First-principles data

When ScInAl2O6 (space group Cm) is calculated with r2SCAN meta-GGA (remark: doubtful: it includes the strain energy of another functional's geometry), the energy of mixing from InAlO3 and ScAlO3 in the Cm structure is 28.25 meV/atom.